We ran r2SCAN + SOC on electron carriers in indium sulfide (I4_1md, #109) and found that its highest power factor over relaxation time (300 K) is 2.2 ×10¹⁰ W/(m K² s), its highest power factor over relaxation time (600 K) is 6.0 ×10¹⁰ W/(m K² s) and its highest power factor over relaxation time (900 K) is 10 ×10¹⁰ W/(m K² s). We ran r2SCAN + SOC on p-type conduction in KDyS2 (R-3m, #166) and found that its Seebeck coefficient at 300 K (doping 1e+18 per cm³) is 497 μV/K, its Seebeck coefficient at 300 K (doping 1e+19 per cm³) is 305 μV/K, its Seebeck coefficient at 300 K (doping 1e+20 per cm³) is 152 μV/K and its Seebeck coefficient at 300 K (doping 1e+21 per cm³) is 48 μV/K. When Sr2(CN2)Cl2 (C2/m, #12) is calculated with r²SCAN, the vibrational free energy (50 K) is 67 meV/atom, the vibrational free energy (100 K) is 63 meV/atom, the vibrational free energy (200 K) is 48 meV/atom, the vibrational free energy (298 K) is 24 meV/atom, the vibrational free energy (600 K) is -89 meV/atom and the vibrational free energy (1000 K) is -292 meV/atom. We ran r²SCAN on BaSr2PdO5 (Immm, #71) (remark: has imaginary modes; without LO-TO splitting) and found that its highest zone-center phonon is 558 cm-1.